[DFT (PBEsol)] trigonal Ba3Ga3Ti2NbO14 (P321): E_f = -2.72 eV atom⁻¹
[r²SCAN+rVV10] Sr2PdC6H3 (P-3c1): V/N = 12.1 Å3/atom
[r2SCAN meta-GGA] hexagonal Ni18Ge7Si2 (P-6m2): E_f = -0.33 eV atom⁻¹
[r2SCAN meta-GGA] half-Heusler HfPtGe (F-43m), H_i (remark: in a cell of 12 atoms, may include the filling of a band): binding energy for single-H insertion = -1.65 eV